## CF2 adsorbed on the Co (0001) facet
RPBE//rev-vdW-DF2 results
remark: the same calculation in rev-vdW-DF2 missed its lab check
E_form (ref. HF(g), CH4(g), H2(g)): 3.07 eV

## AlCl4 adsorbed on the Al/Rh-terminated RhAl(110) surface
r2SCAN+rVV10//rev-vdW-DF2 results
remark: the same calculation in rev-vdW-DF2 missed its lab check; some starts fell apart, so it may be short-lived
formation energy w.r.t. Al(s) + HCl(g) + H2(g): -6.26 eV

## CHCC adsorbed on Mo(111)
optB88-vdW//rev-vdW-DF2 results
remark: the same calculation in rev-vdW-DF2 missed its lab check
formation energy (reference species: CH4(g), H2(g)): 2.77 eV

## cyclo-CCH(O)CH2CHCHCH adsorption structure on Ru(10-11)
optB88-vdW//rev-vdW-DF2 results
remark: the same calculation in rev-vdW-DF2 missed its lab check
E_form (ref. H2O(g), CH4(g), H2(g)): 4.75 eV

## interstitial H in amorphous InGaZnO4 of low density (4.75 g/cm³), mean over 7 sites with 1 In + 2 Zn around the hydroxyl's O, Fermi level at the conduction band minimum, against ½H2
HSE06 hybrid DFT results
remark: a learned potential made the glass; not checked against measurements
formation energy in charge state +1: -0.58 eV

## self-trapped-hole peroxide state (q = +2) in a-In-Ga-Zn-O with In:Ga:Zn = 1:3:6, localized within a few Å of a VBM O site, initial d(O–Zn) = 1.83, 1.84, 1.89 Å, EF = E_CBM, vs. the pristine film
r2SCAN meta-GGA results
remark: a learned potential made the glass; not checked against measurements, and a related check on crystals missed; one site in one model; the holes would rather be in the valence band
formation energy in charge state +2: 4.03 eV

## an O vacancy holding one H in amorphous In-Ga oxide (In:Ga = 2:1), mean over 9 sites with 2 In + 1 Ga around the site, Fermi level at the conduction band minimum, against ½O2 and ½H2
HSE06 hybrid DFT results
remark: a learned potential made the glass; not checked against measurements
formation energy in charge state +1: 2.87 eV

## hydrogen interstitial defect in a-In-Ga-O, In/Ga = 1/5, mean over 13 sites with 2 Ga around the hydroxyl's O, Fermi level at the conduction band minimum, against ½H2
HSE06 hybrid DFT results
remark: a learned potential made the glass; not checked against measurements
formation energy in charge state +1: -0.19 eV

## cyclo[CCCHCHCHCH] adsorbed on Al-terminated Al3Ti(110)
r2SCAN+rVV10//rev-vdW-DF2 results
remark: the same calculation in rev-vdW-DF2 missed its lab check
formation energy (reference species: CH4(g), H2(g)): 7.88 eV

## F_O in amorphous In-Zn oxide (In:Zn = 1:3), n-type limit (EF at the CBM), ½F2 and ½O2 reservoirs, O site with pre-defect bonds to Zn of 1.96, 1.96, 2.00 and 2.05 Å
HSE06 hybrid DFT results
remark: a learned potential made the glass; not checked against measurements; one site in one model
formation energy in charge state +1: -0.96 eV

## Co(EtCp) adsorbed on Si-terminated CoSi2(111)
r2SCAN+rVV10//rev-vdW-DF2 results
remark: the same calculation in rev-vdW-DF2 missed its lab check
formation energy w.r.t. Co(s) + CH4(g) + H2(g): 5.79 eV

## O-site F dopant in amorphous InGaZnO (In/Ga/Zn = 2/2/1), at an O site with original In–O bond lengths of 2.05, 2.07 and 2.14 Å, EF at the CBM, referenced to ½F2 and ½O2
HISS results
remark: a learned potential made the glass; not checked against measurements; one site in one model
formation energy in charge state +1: -0.74 eV

## O-site F dopant in amorphous InGaZnO (In/Ga/Zn = 10/1/1), n-type limit (EF at the CBM), ½F2 and ½O2 reservoirs, O site with pre-defect bonds to In of 2.15, 2.15, 2.21 and 2.21 Å
HISS results
remark: a learned potential made the glass; not checked against measurements; one site in one model
formation energy in charge state +1: -0.38 eV
formation energy in charge state -1: 3.07 eV

## H/CoSi(100) (Co/Si termination, Si precoverage 14.1 nm⁻²), 1.56 nm² surface supercell
optB88-vdW//rev-vdW-DF2 results
remark: the same calculation in rev-vdW-DF2 missed its lab check on clean surfaces
formation energy relative to H2(g): -0.50 eV

## RhH(PF3)2 on Si-terminated RhSi(011) (MnP prototype, axes b < a < c)
r2SCAN+rVV10//rev-vdW-DF2 results
remark: the same calculation in rev-vdW-DF2 missed its lab check
formation energy relative to Rh(s), HF(g), PH3(g) and H2(g): -6.66 eV

## cyclo-C(C)CCHCHCH adsorption structure on Rh(211)
RPBE//rev-vdW-DF2 results
remark: the same calculation in rev-vdW-DF2 missed its lab check
formation energy (reference species: CH4(g), H2(g)): 8.33 eV